{"formula": "Si0.5Ge0.5(100)-(2×1), with one H on each dimer atom", "case": "etch step (*Si)2(*SiH)GeF + HF(g) → (*Si)2GeF2 + *SiH2 (HF breaking the Ge-Si dimer bond), at a site where one Ge atom starts bonded to F at 1.76, Si at 2.40, Si at 2.41, Si at 2.45 Å, 1.22 nm² cell", "xc": "r2SCAN+rVV10", "remark": "one random arrangement of the alloy", "interatomic Ge-F distance in the activated complex (bond made by the reaction) [Å]": 2.15, "interatomic Si-H distance in the activated complex (bond made by the reaction) [Å]": 2.05, "r(F-H) at the TS, bond broken [Å]": 1.02, "r(Ge-Si) at the TS, bond broken [Å]": 3.12, "lower bound for the TS imaginary mode (magnitude) [cm⁻¹]": 235}
{"formula": "O adsorbed on Al/Co-terminated CoAl(110)", "case": "1.5 O atoms per nm², energetically preferred site", "xc": "rev-vdW-DF2", "signed vertical distance of O above the clean slab's top atoms [Å]": 1.02, "O–Al NN distance [Å]": 1.82, "O–Co NN distance [Å]": 1.95, "QTAIM charge of O [e]": -1.44}
{"formula": "monoclinic HfO2(001) on amorphous SiO2", "case": "Hf atom (bonded to 6 O at 2.00 to 2.67 Å and 1 H at 2.15 Å; bonded to the added H; 1.2 Å into the monoclinic HfO2 from the interface) at an O vacancy with added 2 H (charge +2; 0.1 Å into the monoclinic HfO2 from the interface) in a stack", "xc": "HSE06 ΔSCF", "remark": "atoms' shifts narrowly missed their lab check; one small model of the interface; the frozen core made Hf's shifts 21% too large in test molecules", "Hf 4f core-level shift relative to the mean binding energy inside the defect-free monoclinic HfO2 [eV]": 1.31}
{"formula": "gas-phase reaction MoOBr4 + SiH4 → Mo(O)HBr3 + SiH3Br", "xc": "transition-state theory on ωB97M(2)//PBE0-D3(BJ)", "remark": "not checked against measurements", "log10 of the pseudo-first-order rate coefficient (s⁻¹) at 200 °C under 100 Pa of the co-reactant": -6.5, "log10 of the pseudo-first-order rate coefficient (s⁻¹) at 300 °C under 100 Pa of the co-reactant": -4.9, "log10 of the pseudo-first-order rate coefficient (s⁻¹) at 400 °C under 100 Pa of the co-reactant": -3.8}
{"formula": "monoclinic IGZO", "sg": "P2/m", "case": "hafnium-vacancy pair (HfIn–VIn), Ga and Zn ordered in rows, charge -1, spin 1/2, on the In site with 6 O at a mean 2.19 Å and the In site with 6 O at a mean 2.19 Å, about C1 symmetry, nucleus: Hf with 6 O at 1.96 to 2.25 Å, part of the defect, 5.24 Å from the atom with the most spin", "xc": "HSE06", "remark": "the isotropic part lacks core polarization", "A_iso(¹⁷⁷Hf) [MHz]": -0.09, "axial part (A∥ − A_iso)/2 of the ¹⁷⁷Hf hyperfine tensor [MHz]": 0.03}
{"formula": "gallium-doped ZrO2 in the polar Pca2_1 phase, Ga on 6.25% of cation sites with compensating V_O on 1.56% of O sites", "case": "single-domain (111) epitaxial film at -1% in-plane biaxial strain, single Zr30Ga2O63 SQS, 1 ∥ long axis, 3 ∥ polarization defined relative to the fluorite phase", "xc": "r2SCAN", "remark": "not checked against measurements; the polar phase is strongly distorted; functionals disagree widely", "d33,f (clamped film, out-of-plane) [pm/V]": -9.16}
{"formula": "the gas-phase reaction Mo(MeCp)(CO)2(NO) + NH3 → Mo(NH2)(CO)2(NO) + MeCpH", "xc": "PBE0-D3(BJ)", "remark": "not checked against measurements; the saddle lies below the separated products; the barrier from the reactants' complex may be much higher", "enthalpy of activation, ΔH‡, at T = 298 K for a single step, with separated reactants as the zero of enthalpy [kJ mol⁻¹]": 141.4, "ΔS_act at 298 K, 1 bar (one step, reactants at infinite separation) [J/(mol K)]": -149}
{"formula": "a-Al2O3 with an OH site density of 7.2 sites/nm²", "case": "reaction Mo(cht)(CO)3 → Mo(cht)(CO)2* + CO (Mo(cht)(CO)3 = tricarbonyl(cycloheptatriene)molybdenum) at a full inhibitor layer of (dimethylamino)trimethylsilane (bound by SiMe3(NMe2) + H* → SiC3H9* + C2H7N; 2.7 per nm²), 1.11 nm² surface unit cell, gas-phase pressure of 10 Pa", "xc": "transition-state theory on ωB97M-V//r2SCAN+rVV10", "remark": "not checked against measurements; a spectator ligand has slipped on or left its metal; one patch of a glass that a learned potential made; the slab has a lower form; with estimated vibrations", "kB T² d ln k/dT for the reaction from the adsorbed state at 250 °C [eV]": 2.12, "log10 of the rate constant from the adsorbed state in s⁻¹ at 250 °C": -8.6, "log kb (base 10, backward reaction, s⁻¹) at 250 °C": 7.2, "log10 of the reaction probability per surface collision at 250 °C": -19.0}